Simulation summary

initially bare GaAs(110), after adsorbing 2.2 O per nm², removal of one surface atom as AsO(g), 1.35 nm² cell / HSE06//r2SCAN+rVV10 (remark: not checked against measurements; a rebuilt layer, which a real surface needn't reach; an upper bound) / ΔE_removal at the most favorable site found, with any ligands drawn from the surface 4.40 eV
H adsorbed on clean Co(0001), coverage 14.3 nm⁻², removal of one surface atom as Co(g), simulation cell with a 0.63 nm² cross-section parallel to the surface / r2SCAN+rVV10 (remark: not checked against measurements; an upper bound) / ΔE_removal at the most favorable site found, with any ligands drawn from the surface 6.23 eV
Ge(111):Cl (one Cl atop each top-layer Ge atom) at an added Cl coverage of 9.6 per nm², removal of one surface atom as GeCl4(g), simulation cell with a 1.25 nm² cross-section parallel to the surface / RPBE//r2SCAN+rVV10 (remark: not checked against measurements; a rebuilt layer, which a real surface needn't reach; an upper bound) / ΔE_removal at the most favorable site found, with any ligands drawn from the surface 0.23 eV
O adsorbed on clean Ir(111), coverage 15.7 nm⁻², removal of one surface atom as IrO3(g), simulation cell with a 0.76 nm² cross-section parallel to the surface / r2SCAN+rVV10 (remark: not checked against measurements; a rebuilt layer, which a real surface needn't reach; an upper bound) / ΔE_removal at the most favorable site found, with any ligands drawn from the surface 2.90 eV